- Pt3SeS5 (space group P3m1): r²SCAN+D3(BJ) E_form -0.50 eV/atom
- In3Ga2Sb5 (space group R3m): HSE (remark: doubtful: it includes the strain energy of another functional's geometry) E_form -0.21 eV/atom
- NiTaO4 (space group I-4m2): GGA-PBEsol E_form -1.92 eV/atom
- YAgSSe (space group R-3m): PET-MAD-S 1.6 (machine-learned potential) E_form -1.48 eV/atom
- TiAlMoNi (space group Cmm2): HSE E_form -0.32 eV/atom
- PtPd2Al (space group I4/mcm): MACE-MPA-0 (machine-learned potential) E_form -0.66 eV/atom
- LaSiAl3 (space group I4mm): DFT-LDA E_form -0.39 eV/atom
- Au2Ag2Al (space group I4/mmm): MS-PBEl E_form -0.26 eV/atom
- Al3NP2 (space group P3m1): r²SCAN E_form -0.73 eV/atom
- Pb2GeSn (space group R-3m): r²SCAN+rVV10 (remark: doubtful: it includes the strain energy of another functional's geometry) E_form 0.22 eV/atom
- CoAuSn2 (space group P-3m1): MACE-MPA-0 (machine-learned potential) E_form -0.13 eV/atom
- In4Al3As2Bi5 (space group R3m): HSE E_form -0.10 eV/atom
- Ta4Pd5Au (space group Cmmm): MS0 E_form -0.35 eV/atom
- AuIn2 (space group R-3m): RPA@r²SCAN (remark: doubtful: it includes the strain energy of another functional's geometry) E_form -0.06 eV/atom [lab value: AuIn2 (Fm-3m): formation enthalpy -18 kcal/mol (298.15 K)]
- KRbAg2ZrTe4 (space group P2): r²SCAN E_form -0.91 eV/atom
- SrCaNb2N2O4 (space group I4mm): GGA-PBEsol E_form -2.32 eV/atom